Computed values

crystal; symmetry; system; method; remark; result
orthorhombic CaCuZn2Sn; Fmm2; -; LDA; -; D(E) averaged from about 0.4 eV below to about 0.4 eV above EF 0.443 states/eV per atom
triclinic Ta2AgCl12; P-1; -; r2SCAN+D3(BJ); -; D(E) averaged from about 0.4 eV below to about 0.4 eV above EF 0.204 states/eV per atom
tetragonal BaSrCuO2Se; I4/mmm; biaxial ε∥ = +1%, (001) plane; WC; -; D(E) averaged from about 0.4 eV below to about 0.4 eV above EF 0.377 states/eV per atom
monoclinic FePt2Ni; C2/m; -; GGA-PBEsol; -; "D(E) averaged from about 0.4 eV below to about 0.4 eV above EF 1.063 states/eV per atom; spin polarization around the Fermi energy -41.93 %; max. atomic spin moment ms 3.012 Bohr magnetons"
monoclinic ordered Sn2Se2.5S0.5; P2/m; -; HSE12s; -; D(E) averaged from about 0.4 eV below to about 0.4 eV above EF 0.318 states/eV per atom
hexagonal BaSi2; P63/mmc; at the lattice parameters of SrSi2; r2SCAN+SOC; -; D(E) averaged from about 0.4 eV below to about 0.4 eV above EF 0.306 states/eV per atom
orthorhombic Co3RhFe2Ga2; Fmmm; -; HSE; -; "D(E) averaged from about 0.4 eV below to about 0.4 eV above EF 0.263 states/eV per atom; spin polarization around the Fermi energy -18.02 %; arithmetic mean of the Voigt and Reuss shear moduli 94.73 GPa; polycrystalline Young's modulus (Hill) 235.8 GPa; Γ-point frequency of the computational cell's topmost phonon branch 286.2 1/cm; max. atomic spin moment ms 3.328 Bohr magnetons"
monoclinic NiPd3Ag; C2/c; -; BLYP; -; "D(E) averaged from about 0.4 eV below to about 0.4 eV above EF 1.289 states/eV per atom; spin polarization around the Fermi energy -41.87 %; max. atomic spin moment ms 0.814 Bohr magnetons"
rhombohedral Au8OF6; R-3; -; LDA; -; D(E) averaged from about 0.4 eV below to about 0.4 eV above EF 0.455 states/eV per atom
monoclinic ordered Ta0.25Nb0.75S2; C2/m; -; r²SCAN; -; D(E) averaged from about 0.4 eV below to about 0.4 eV above EF 0.504 states/eV per atom
monoclinic GdLaO2; C2/m; -; AM05+U; -; "D(E) averaged from about 0.4 eV below to about 0.4 eV above EF 0.381 states/eV per atom; spin polarization around the Fermi energy 5.88 %; max. atomic spin moment ms 6.898 Bohr magnetons"
CrCu2ScN; P4/mmm; -; rev-vdW-DF2; -; "D(E) averaged from about 0.4 eV below to about 0.4 eV above EF 0.856 states/eV per atom; spin polarization around the Fermi energy -3.78 %"
monoclinic PtRhCu10; C2/m; -; HISS; -; D(E) averaged from about 0.4 eV below to about 0.4 eV above EF 0.243 states/eV per atom
triclinic Ta3Nb5AlGaGe2; P1; -; GGA-PBEsol; -; "D(E) averaged from about 0.4 eV below to about 0.4 eV above EF 0.670 states/eV per atom; arithmetic mean of the Voigt and Reuss shear moduli 109.7 GPa; polycrystalline Young's modulus (Hill) 276.9 GPa; Γ-point frequency of the computational cell's topmost phonon branch 408.6 1/cm; formation energy referenced to the P422 phases of Ta8AlGaGe2 and Nb8AlGaGe2 -1.26 meV atom⁻¹; ν_VRH 0.262"
AlB2-type ZrB2; -; -; r²SCAN; -; "D(E) averaged from about 0.4 eV below to about 0.4 eV above EF 0.100 states/eV per atom; orientationally averaged unscreened plasma frequency 4.511 eV; in-plane Drude plasma frequency 4.562 eV; c-axis Drude plasma frequency 4.409 eV; directionally averaged resistivity–mean free path product 23.16 10⁻¹⁶ Ω m²; basal-plane ρλ 22.58 10⁻¹⁶ Ω m²"
trigonal Hf2TiAu9; P-3m1; -; r²SCAN; -; "D(E) averaged from about 0.4 eV below to about 0.4 eV above EF 0.875 states/eV per atom; spin polarization around the Fermi energy 16.21 %; max. atomic spin moment ms 1.527 Bohr magnetons; formation energy referenced to the Pm-3m phases of TiAu3 and HfAu3 -3.828 meV atom⁻¹"
Lu2HfIr3Co3In3; Imm2; -; r²SCAN; not the ground state; "D(E) averaged from about 0.4 eV below to about 0.4 eV above EF 0.532 states/eV per atom; spin polarization around the Fermi energy -10.42 %; Γ-point frequency of the computational cell's topmost phonon branch 190.0 1/cm; max. atomic spin moment ms 1.321 Bohr magnetons; formation energy referenced to the F-43m phases of LuIrCoIn and HfIrCoIn -39.51 meV atom⁻¹"
orthorhombic Ti6HfNb2In3; Cmmm; biaxial ε∥ = +2.4%, (001) plane; WC; -; D(E) averaged from about 0.4 eV below to about 0.4 eV above EF 1.259 states/eV per atom
monoclinic Pb5Se7; C2/m; -; SOGGA11; -; D(E) averaged from about 0.4 eV below to about 0.4 eV above EF 0.413 states/eV per atom
monoclinic HfTa2Pt2S10; C2/m; (100) biaxial strain, ε∥ = +1.5%, ε⊥ = 0; HSE06+D3(BJ); -; "D(E) averaged from about 0.4 eV below to about 0.4 eV above EF 0.238 states/eV per atom; strain energy per atom 5.328 meV atom⁻¹; avg. in-plane stress (+ = tension) 2.884 GPa"
monoclinic Y6C2NO3; C2/m; at 4 gigapascals; HSE; -; D(E) averaged from about 0.4 eV below to about 0.4 eV above EF 0.117 states/eV per atom
orthorhombic RuCu2; Cmcm; -; r2SCAN-L; -; D(E) averaged from about 0.4 eV below to about 0.4 eV above EF 1.018 states/eV per atom
Pt10CuNi; Imm2; -; AM05; -; "D(E) averaged from about 0.4 eV below to about 0.4 eV above EF 1.615 states/eV per atom; max. atomic spin moment ms 0.000 Bohr magnetons"
cubic In2Ge2Te7; Fd-3m; -; GGA-PBEsol; -; D(E) averaged from about 0.4 eV below to about 0.4 eV above EF 0.800 states/eV per atom